First-principles data

Cd₃Te₄Zn (space group #156) by r2SCAN meta-GGA => frequency of the lowest Γ-point optical mode (negative values denote imaginary frequencies) 24.62 cm^-1
CNNbZr (space group #160) by HSE06 hybrid DFT => frequency of the lowest Γ-point optical mode (negative values denote imaginary frequencies) 156.1 cm^-1